{"formula": "cyclo[C(CH)CH(O)CHCCCH] surface species on ruthenium (10-11)", "xc": "RPBE//rev-vdW-DF2", "remark": "the same calculation in rev-vdW-DF2 missed its lab check", "ΔE_f (vs. CH4(g), H2O(g), H2(g)) [eV]": 9.70}
{"formula": "one Ir atom on free-standing monolayer 1H-WSe2 with O in place of one Se of the upper face", "case": "where it lands from below", "xc": "r2SCAN+rVV10", "Q_B(Ir) [e]": -0.12, "μ_Ir (Hirshfeld) [μ_B]": 0.60, "total magnetic moment [μ_B]": 1, "shortest Ir-Se distance [Å]": 2.34, "shortest Ir-W distance [Å]": 2.69}
{"formula": "an adlayer of OH on N-terminated ε-TaN(10-11)", "case": "1.12 nm² cell", "xc": "optB88-vdW//rev-vdW-DF2", "remark": "not checked against measurements; at best metastable in rev-vdW-DF2", "average formation energy per adsorbate at a coverage of 11.6 nm⁻², relative to gas-phase H2O and H2 [eV]": -1.48, "average formation energy per adsorbate at a coverage of 12.5 nm⁻², relative to gas-phase H2O and H2 [eV]": -1.31}
{"formula": "ferroelectric o-phase (Pca21) Hf0.5Zr0.5O2 (111) layer between two grounded Ru (0001) contacts", "case": "6 cation planes thick, ordered alloy, hcp Ru strained to fit the film, abrupt single-domain model, polarization counted from cubic fluorite, with 1/2 O added for each outermost cation at its top interface, at the bottom electrode", "xc": "TASK on r2SCAN+rVV10 geometries", "remark": "the same calculation in r2SCAN+rVV10 missed its lab check; includes any change in the interface's bonding", "change in electron barrier height on polarisation reversal (pointing away from the electrode minus towards it) [eV]": -0.17}
{"formula": "tetragonal barium iridium boride (BaIr2B2)", "sg": "I4/mmm", "case": "DFT-r2SCAN optimised crystal structure", "xc": "r2SCAN+SOC", "Sharvin conductance per unit area through the (001) plane [×10¹⁵ S/m²]": 0.190, "Sharvin conductance per unit area through the (100) plane [×10¹⁵ S/m²]": 0.276, "Sharvin conductance per unit area through the (110) plane [×10¹⁵ S/m²]": 0.301, "Sharvin conductance per unit area through the (101) plane [×10¹⁵ S/m²]": 0.271, "Sharvin conductance per unit area through the (111) plane [×10¹⁵ S/m²]": 0.296}
{"formula": "O vacancy with one extra Cl atom near the interface between (001)-oriented bixbyite In2O3 and an amorphous Al2O3 overlayer", "case": "2.4 Å deep in bixbyite-phase In2O3, relative to interface 1", "xc": "HSE06", "remark": "one site in one model; not checked against measurements", "binding energy of Cl relative to a free Cl atom (positive if bound), charge state +1 before and after binding [eV]": 2.80, "energy gained by binding a free Cl atom with the Fermi level at the top of the valence band of bixbyite In2O3 [eV]": -0.06, "Cl binding energy E_b (free-atom reference, positive if bound, E_F at bixbyite In2O3 midgap) [eV]": 1.24, "Cl removal energy referenced to the free atom at E_F = E_v + E_g of bixbyite In2O3 (positive if bound) [eV]": 2.54}
{"formula": "midpoint of 1/3[1-100] slip on (0001) in random hcp Ru0.917W0.083", "case": "segregation not included", "xc": "r²SCAN", "remark": "rough", "expansion normal to the fault plane [Å]": 0.10}
{"formula": "amorphous In-Zn oxide (In:Zn = 1:3)", "case": "O atom (bonded to 2 In and 1 Zn at 2.00 to 2.12 Å), defect-free, quenched sample 3", "xc": "HSE06 on r2SCAN geometries", "remark": "such values missed their lab check; a learned potential made the glass", "¹⁷O C_Q [MHz]": 4.29}